First-principles data

* WTe2 (tungsten(IV) telluride), nanosheet, bilayer, one layer rotated by 180°, Te directly above W: rev-vdW-DF2 electron affinity 3.85 eV
* Bi2SeTe2, nanosheet, bilayer, one layer rotated by 180°, Te directly above Bi: hybrid DFT (HSE06) calculated smallest direct gap 0.968 eV
* hexagonal AgCo3 (space group P63/mmc): PET-OMat-S (machine-learned potential) shear modulus (Hill average) 35.95 GPa, Young's modulus (Hill average) 99.66 GPa, elastic constant C11 169.0 GPa, elastic constant C12 138.7 GPa, elastic constant C13 106.3 GPa, elastic constant C33 285.8 GPa
* triclinic ordered In0.5Al0.25Ga0.25P0.5As0.5 (space group P1), (2,2) superlattice: DFT (PBE) volume 25.0 Å³/atom